{"compound": "ordered CdS0.5Se0.5", "space_group": "I4_1/amd, No. 141", "method": "TM", "volume [Å³ per atom]": 21.3}
{"compound": "Mg2ZnCd3Se3Te3", "space_group": "Cm, No. 8", "method": "PBEsol", "volume [Å³ per atom]": 29.5}
{"compound": "LaRh2B2C", "space_group": "I4/mmm, No. 139", "method": "r²SCAN+D3(BJ)-ATM", "volume [Å³ per atom]": 12.9}
{"compound": "Co-Ni-Ga compound CoNi2Ga3", "space_group": "P4/mmm, No. 123", "method": "HSE06", "volume [Å³ per atom]": 11.8}
{"compound": "Zr-Rh-Cu compound ZrRh2Cu", "space_group": "Fm-3m, No. 225", "method": "optB86b-vdW", "volume [Å³ per atom]": 15.1}
{"compound": "Li2AuH5 (lithium gold hydride)", "space_group": "I4mm, No. 107", "method": "PET-OMat-S (machine-learned potential)", "volume [Å³ per atom]": 9.8}
{"compound": "Ca2Cu2SbAs", "space_group": "Imma", "method": "SevenNet-l3i5 (machine-learned potential)", "volume [Å³ per atom]": 21.6}
{"compound": "WMo2S4Te2", "space_group": "Cm, No. 8", "system": "-1% uniaxial strain along [010]", "method": "r²SCAN+D3(BJ)", "volume [Å³ per atom]": 20.4}
{"compound": "In2GaBP3Sb", "space_group": "Amm2, No. 38", "method": "AM05", "volume [Å³ per atom]": 22.0}
{"compound": "AgHg2GaO4 (silver mercury gallium oxide)", "space_group": "I-42m, No. 121", "method": "SevenNet-0 (machine-learned potential)", "volume [Å³ per atom]": 16.3}
{"compound": "Ti3Au2NiGaAl2", "space_group": "Amm2, No. 38", "method": "r²SCAN", "volume [Å³ per atom]": 15.6}
{"compound": "Hg3ZnSe4", "space_group": "R3m", "method": "Stillinger-Weber (force field)", "volume [Å³ per atom]": 26.6}